First-principles data

Mg2NiRh (space group Fm-3m)
functional: r²SCAN
bulk modulus: 115 GPa